First-principles data

Q: What does DFT-PBEsol give for orthorhombic dicopper tin trisulfide in Immm?
A: The compression modulus is 98 GPa.

Q: What does AM05 give for tetragonal In2ZnSnSe4 in I-42m?
A: The volume is 26 Å³ per atom.

Q: What does HISS give for monoclinic Ga3BN2As2 in Pm?
A: The calculated bandgap energy is 0.0 eV.

Task: estimate the r2SCAN+D3(BJ) result for triclinic C16H11IO in P1.
Answer: volume 11 Å³ per atom

Task: estimate the DFT-HSE06 result for hexagonal HoFe3B2 in P6/mmm (remark: doubtful: a reported test of magnetic order or of stability may not show what is said of it).
Answer: magnetization M 1.7 μB/atom

Task: estimate the DFT-HSE06 result for orthorhombic TiVCr2N4 in Pmm2 (at 1.5 GPa) (remark: doubtful).
Answer: magnetization M 0.4 μB/atom

Q: What does HISS give for Mn2Fe3GaS8 in R-3m (remark: doubtful)?
A: The calculated bandgap energy is 1.4 eV.

Q: What does MACE-MPA-0 (machine-learned potential) give for alpha-lead dioxide in Pbcn?
A: The E_form is -1.0 eV/atom.
Experimentally, it has a formation enthalpy of -265.95 kJ/mol (α (columbite type)).